At the DD-PBE0 level, substitutional N at the O site in amorphous InGaZnO4 (O site with d(O–Ga) = 1.83 Å and d(O–In) = 2.11, 2.18, 2.27 Å in the defect-free cell, ε_F at CBM, μ = ½E(N2) and ½E(O2)) (remark: a learned potential made the glass; not checked against measurements, and a related check on crystals missed; one site in one model) shows a defect formation energy, q = +1 of 6.14 eV and a defect formation energy, q = -1 of 3.48 eV.

At the r2SCAN+rVV10 level, a (001) superlattice of anatase TiO2 and SnO2 (2 and 2 cation planes in turn, stress-free, space group Pmma, the ideal anatase cell's axes a ≤ b) (remark: not checked against measurements) shows a lattice constant a of 3.835 Å, a unit-cell edge length b of 3.900 Å, a cell length c of 10.009 Å and a cell volume divided by the number of formula units of 37.43 Å³.